| formula | space group | system | method | remark | result | experimental value |
|---|---|---|---|---|---|---|
| Zn2SSe | P3m1 | +3% biaxial strain in the (0001) plane | PBEsol | - | calculated smallest direct gap 1.355 eV | - |
| Rb2SnBr6 | Fm-3m | on the lattice of Rb2SnI6 | PBE | - | calculated smallest direct gap 1.664 eV | - |
| GaSbBr | P3̄m1, #164 | constrained to the GaSbI lattice | PBE+D3(BJ) | - | mean distance to the nearest neighbour 2.876 Å; mean distance from the Br site to its 3 nearest neighbours 3.085 Å | - |
| TaSbS5 | I4mm | at 20 GPa | AM05 | - | density of states within about 0.2 eV of the Fermi level 0.543 states/eV per atom | - |
| CaZnO₂ | P4̄m2, #115 | - | SevenNet-l3i5 (machine-learned potential) | - | shear modulus (Hill average) 24.06 GPa; Young's modulus (Hill average) 66.60 GPa; elastic constant C11 153.7 GPa; elastic constant C12 61.00 GPa; elastic constant C13 87.54 GPa; elastic constant C33 97.15 GPa | - |
| KNaZn₂F₆ | Fm3̄m, #225 | 6 GPa | PBE | - | lowest optical phonon at the zone centre (negative if imaginary) -121.0 cm⁻¹ | - |
| Sn₂CdO₃ | Cmme, #67 | - | rev-vdW-DF2 | - | energy of formation -1.2 eV per atom | - |
| SnGe₃Si₂N₈ | Pm, #6 | - | PET-OMat-S (machine-learned potential) | without LO-TO splitting | top optical phonon 919 cm⁻¹ | - |
| LiBeAs | P4/nmm, #129 | [100] axis strained by +2%, remaining dimensions unchanged | PET-OMat-S (machine-learned potential) | - | lowest optical phonon at the zone centre (negative if imaginary) 109.8 cm⁻¹ | - |
| CsCl-type MnZn | - | - | r²SCAN | not the ground state | calculated band gap 0.0 eV | - |
| MgPbF₆ | P4/mmm, #123 | 1.5 GPa | r²SCAN | - | change in volume -2.190 % | - |
| Sr₂ZrTiO₆ | I4/m, #87 | - | r2SCAN+rVV10 | - | volume 13 Å³ per atom | - |
| titanium dioxide (TiO₂) | P3₁21, #152 | +0.8% [11̄00] uniaxial strain | HSEsol | - | calculated band gap 4.9 eV | unstrained TiO2 (anatase, I41/amd): band gap 3.2 eV (bulk) |
| Ca₂ScVO₆ | I4/m, #87 | - | HSE06 | - | calculated band gap 2.9 eV | - |
| Y₂TaNbO₈ | C2, #5 | - | LDA | doubtful | mean electron mass 2.56 electron masses | - |
| Al5P3As2 | Imm2 | - | PET-OMAD-S+D3(BJ) (machine-learned potential) | - | lowest optical phonon at the zone centre (negative if imaginary) 74.38 cm⁻¹ | - |
| TaNb₂N₃ | Cmcm, #63 | Cmcm chemical order, 33% hetero-pairs | PBE | - | volume 11 Å³ per atom | - |
| PbZnSe₂ | - | two-dimensional (2D) nanosheet, +1.5% in-plane biaxial strain | PBE0@PBE | doubtful | electron affinity 4.7 eV | - |
| BeZn3Te4 | P3m1 | +5.4% shear strain between [1-100] and [0001] | PET-OMat-S (machine-learned potential) | - | energy relative to the unstrained cell 5.156 meV/atom; shear stress 1.117 GPa | - |
| Sr₃CoFe₂O₆ | P4/mmm, #123 | - | r2SCAN+rVV10 | - | calculated band gap 0.0 eV | - |
| ScGaSi₂O₇ | C2, #5 | - | PBEsol | - | mean electron mass 0.62 electron masses | - |
| NaLaHfSnO₆ | F4̄3m, #216 | - | r²SCAN | - | density 6.926 g/cm³; mean distance to the nearest neighbour 2.191 Å; lattice constant a 8.105 Å; mean distance from the Sn site to its 6 nearest neighbours 2.022 Å | - |
| CaSrTi₂O₆ | P4/mmm, #123 | - | PBE | - | volume 12 Å³ per atom | - |
| manganese niobate (MnNb₂O₆) | P4₂/mnm, #136 | constrained to the MgNb₂O₆ lattice | HSE06 | - | net moment 0.6 μB per atom | - |
| Ni₃Al₂ | P4/mmm, #123 | (001) biaxial strain, ε = +0.75% | PBEsol | - | strain normal to the (001) plane -0.915 % | - |
| Cs₂TlBiBr₆ | Fm3̄m, #225 | (001) biaxial strain, ε = -0.8% | PBE | - | mean electron mass 0.24 electron masses | - |
| CuSbS2O8 | Pm | - | PBE | - | energy of formation -1.0 eV per atom | - |
| NbTi₃Si₄ | Pm, #6 | - | PBEsol | - | density of states within about 0.2 eV of the Fermi level 0.484 states/eV per atom | - |
| TiMo₃ | Fm3̄m, #225 | - | PBE | - | density of states within about 0.4 eV of the Fermi level 0.805 states/eV per atom; highest zone-centre vibration of the computed cell 298.0 cm⁻¹ | - |
| InGaPSb | Cm | -0.8% uniaxial strain along [001] | PET-OMat-S (machine-learned potential) | - | volume 28 Å³ per atom | - |
| CdPtH₆ | R3̄m, #166 | - | PET-MAD-S 1.6+D3(BJ) (machine-learned potential) | - | lowest optical phonon at the zone centre (negative if imaginary) -99.83 cm⁻¹ | - |
| Mn₄SeTe₃ | P4mm, #99 | constrained to the Fe₄SeTe₃ lattice | PBE+D3(BJ) | - | density of states within about 0.2 eV of the Fermi level 0.756 states/eV per atom; spin polarisation near the Fermi level 58.97 %; largest spin moment on one atom 1.615 μB | - |